Computed values

formula	symmetry	case	theory	remark	result	expt.
tetragonal Al₂CuAg	I-4m2, No. 119	with the lattice vectors of AgCuZn₂	SCAN	-	N(E) within ~0.2 eV of EF 0.336 states/eV per atom; mean Fermi speed 9.276 10⁵ m/s	-
tetragonal Ir₂LaB₂N	I4/mmm, No. 139	-	BLYP	-	N(E) within ~0.2 eV of EF 0.177 states/eV per atom	-
hexagonal ordered Zn₂PdGa₀.₅Al₀.₅	P-6m2, No. 187	-	hybrid DFT (HSE06)	-	N(E) within ~0.2 eV of EF 0.200 states/eV per atom	-
rhombohedral CrV₃Hf₂	R-3m, No. 166	-	DFT (r2SCAN)	-	N(E) within ~0.2 eV of EF 1.321 states/eV per atom	-
orthorhombic Ir₂GeSb	Pmc2₁, No. 26	-	HISS+SOC	-	N(E) within ~0.2 eV of EF 0.119 states/eV per atom	-
tetragonal ZnCoMn₂	P4mm, No. 99	+1.5% (100) biaxial strain, out-of-plane dimension fixed	mBEEF	-	N(E) within ~0.2 eV of EF 0.710 states/eV per atom; mean Fermi speed 2.888 10⁵ m/s; spin polarization P close to the Fermi level -49.99 %; largest local spin magnetic moment μ_spin 4.027 μB	-
trigonal Hg₂Au₂YMg	P-3m1, No. 164	-	WC	-	N(E) within ~0.2 eV of EF 0.462 states/eV per atom	-
orthorhombic CrTi₂	Cmcm, No. 63	-	AM05	-	N(E) within ~0.2 eV of EF 1.412 states/eV per atom	-
Heusler GaMnCo₂	-	-	N12	-	N(E) within ~0.2 eV of EF 0.529 states/eV per atom; mean Fermi speed 1.810 10⁵ m/s; spin polarization P close to the Fermi level 77.13 %; largest local spin magnetic moment μ_spin 2.610 μB	ordered moment 3 μB (L21, for Mn)
cubic InAg₂Ti	Fm-3m, No. 225	-	WC	-	N(E) within ~0.2 eV of EF 0.592 states/eV per atom; mean Fermi speed 3.783 10⁵ m/s	-
GaAlNAs	P2221	-	DFT (LDA)	doubtful: the average over energy may be far from the value at the Fermi level itself, and can even change the other way	N(E) within ~0.2 eV of EF 0.171 states/eV per atom	-
tetragonal ordered Sr₁.₅Ca₀.₅Mg	P4/mmm, No. 123	with the lattice vectors of Ba₃CaMg₂	hybrid DFT (HSE06)	-	N(E) within ~0.2 eV of EF 0.906 states/eV per atom	-
cubic AlPt₃	-	biaxial ε∥ = -2.4%, (001) plane	DFT (PBEsol)	-	N(E) within ~0.2 eV of EF 0.638 states/eV per atom; mean Fermi speed 3.948 10⁵ m/s; average in-plane stress (σxx + σyy)/2 (tensile > 0) -10.28 GPa	-
rhombohedral ZnCuSr₂	R3m, No. 160	-	hybrid DFT (HSE06)	-	N(E) within ~0.2 eV of EF 0.581 states/eV per atom; mean Fermi speed 6.011 10⁵ m/s	-
B2 CuPd	-	under 16 GPa pressure	hybrid DFT (HSE06)	-	N(E) within ~0.2 eV of EF 0.227 states/eV per atom; mean Fermi speed 8.518 10⁵ m/s	-
monoclinic WP₂	-	-	DFT (PBEsol)	-	N(E) within ~0.2 eV of EF 0.275 states/eV per atom; Drude plasma energy ħω_p averaged over directions 2.833 eV; direction-averaged ρλ 27.24 10⁻¹⁶ Ω m²	-
cubic Lu₃MgO	Pm-3m, No. 221	biaxial ε∥ = +1%, (111) plane	DFT (LDA)	-	N(E) within ~0.2 eV of EF 0.571 states/eV per atom	-
orthorhombic Mo₃TaTi₂	Cmmm, No. 65	-1% axial strain in the [100] direction	DFT (r2SCAN)	-	N(E) within ~0.2 eV of EF 1.466 states/eV per atom; energy difference ΔE with respect to the unstrained lattice 0.408 meV atom⁻¹; uniaxial tensile stress (negative in compression) -0.724 GPa	-
Sn4PbGeSi2	Cm	+3% biaxial strain in the (001) plane, other dimensions held	hybrid DFT (HSE06)	-	N(E) within ~0.2 eV of EF 0.048 states/eV per atom; energy difference ΔE with respect to the unstrained lattice 18.77 meV atom⁻¹; average in-plane stress (σxx + σyy)/2 (tensile > 0) 3.128 GPa	-
tetragonal MgCa₅	P4/mmm, No. 123	-	WC	-	N(E) within ~0.2 eV of EF 1.211 states/eV per atom	-
Al2Tl2TeSe3	P3m1	-	LDA+SOC	-	N(E) within ~0.2 eV of EF 0.132 states/eV per atom	-
RuTi3CN	Amm2	on the lattice of HfTi3CN	DFT (PBEsol)	-	N(E) within ~0.2 eV of EF 0.716 states/eV per atom	-
NiAlGe	F-43m	-	r2SCAN+SOC	-	N(E) within ~0.2 eV of EF 0.332 states/eV per atom; mean Fermi speed 9.139 10⁵ m/s	-
PbO2	C2/m	+1% uniaxial strain along [010]	DFT (PBEsol)	-	N(E) within ~0.2 eV of EF 0.152 states/eV per atom; energy difference ΔE with respect to the unstrained lattice 0.690 meV atom⁻¹; uniaxial tensile stress (negative in compression) 1.482 GPa	-